| formula | space group | theory | result |
|---|---|---|---|
| LuAgSn | P63mc, hexagonal | DFT (r2SCAN) | plasma frequency 2.23 eV; rms Fermi velocity 5.88 ×10⁵ m/s; resistivity times mean free path 61.6 ×10⁻¹⁶ Ω m²; lowest plasma frequency 1.54 eV; highest plasma frequency 2.50 eV; resistivity times mean free path along best axis 50.2 ×10⁻¹⁶ Ω m² |
| Mg2VNi9 | P4/mmm, tetragonal | DFT (r2SCAN) | plasma frequency 2.92 eV; rms Fermi velocity 2.71 ×10⁵ m/s; resistivity times mean free path 18.7 ×10⁻¹⁶ Ω m²; lowest plasma frequency 2.30 eV; highest plasma frequency 3.19 eV; resistivity times mean free path along best axis 15.8 ×10⁻¹⁶ Ω m² |
| CaMg3Rh2 | P6/mmm, hexagonal | DFT (r2SCAN) | plasma frequency 3.97 eV; rms Fermi velocity 5.36 ×10⁵ m/s; resistivity times mean free path 18.1 ×10⁻¹⁶ Ω m²; lowest plasma frequency 2.93 eV; highest plasma frequency 5.48 eV; resistivity times mean free path along best axis 10.7 ×10⁻¹⁶ Ω m² |
| Y5ZrP6 | C2/m, monoclinic | DFT (r2SCAN) | plasma frequency 3.35 eV; rms Fermi velocity 7.41 ×10⁵ m/s; resistivity times mean free path 33.2 ×10⁻¹⁶ Ω m²; lowest plasma frequency 3.24 eV; highest plasma frequency 3.49 eV; resistivity times mean free path along best axis 30.3 ×10⁻¹⁶ Ω m² |
| Sc2ZrGa9 | P4/mmm, tetragonal | DFT (r2SCAN) | plasma frequency 6.24 eV; rms Fermi velocity 8.51 ×10⁵ m/s; resistivity times mean free path 11.7 ×10⁻¹⁶ Ω m²; lowest plasma frequency 6.19 eV; highest plasma frequency 6.26 eV; resistivity times mean free path along best axis 11.5 ×10⁻¹⁶ Ω m² |
| ScNiAs | Pnma, orthorhombic | DFT (r2SCAN) | plasma frequency 0.73 eV; rms Fermi velocity 2.90 ×10⁵ m/s; resistivity times mean free path 295 ×10⁻¹⁶ Ω m²; lowest plasma frequency 0.49 eV; highest plasma frequency 0.97 eV; resistivity times mean free path along best axis 180 ×10⁻¹⁶ Ω m² |
| TaMn4Zn | F-43m, cubic | DFT (r2SCAN) | plasma frequency 2.43 eV; rms Fermi velocity 2.43 ×10⁵ m/s; resistivity times mean free path 21.5 ×10⁻¹⁶ Ω m² |
| Y6ZnSb2 | P-62m, hexagonal | r2SCAN+rVV10 | plasma frequency 1.80 eV; rms Fermi velocity 3.09 ×10⁵ m/s; resistivity times mean free path 50.5 ×10⁻¹⁶ Ω m²; lowest plasma frequency 1.22 eV; highest plasma frequency 2.59 eV; resistivity times mean free path along best axis 24.8 ×10⁻¹⁶ Ω m² |